Simulation summary

Crystal, Case, Theory, Remark, Log10 of the forward rate constant in s⁻¹ (200 °C), Log10 of the forward rate constant in s⁻¹ (300 °C), Log10 of the forward rate constant in s⁻¹ (400 °C)
the reaction AlH2(hfac)* → AlH(hfac)* + H* on Cu(111), hfac: hexafluoroacetylacetonate, harmonic transition-state theory on rev-vdW-DF2, this method missed its lab check on barriers; a bond is so stretched that an adsorbate may be little more than its pieces; the saddle is mainly another motion than the bond's breaking, 12.8, 12.9, 12.9
reaction Rh(EtCp)(cod)* → Rh(cyclo[C(CHCH3)CHCHCHCH])(cod)* + H* on Rh(211) precovered with 1.1 (EtCp) per nm², "1.78 nm² cell, cod: 1,5-cyclooctadiene", harmonic transition-state theory on rev-vdW-DF2, "this method missed its lab check on clean surfaces' barriers; an adsorbate's ring lies on the surface, and has nearly left its metal; may be too fast, as any rise to the separated fragments isn't counted", 6.6, 7.5, 8.2
the reaction Ir(CH2CHCH2)3* → Ir(CH2CHCH2)2(CH2CCH2)* + H* on Ir(111) precovered with 1.9 CH2CHCH2 per nm², 1.61 nm² cell, harmonic transition-state theory on RPBE//rev-vdW-DF2, "may be too fast, as any rise to the separated fragments isn't counted; the reactant is unbound in this method, so this means little", 8.1, 8.8, 9.4
dissociation of adsorbed Si2H6 into 2 SiH3* on Si-terminated NiSi2(111) precovered with 7.8 CO nm⁻², cell cross-section 1.15 nm^2, harmonic transition-state theory on r²SCAN+rVV10//rev-vdW-DF2, "the same calculation in rev-vdW-DF2 missed its lab check on clean surfaces' barriers; the surface itself rearranges; the layer rearranges into a lower form than its reference; the layer has a lower arrangement that the search missed; counts from the reactant's rearranged layer; the top may be too high, as its layer is in a higher form than the reactant's; the layer is metastable", -3.7, -1.1, 0.7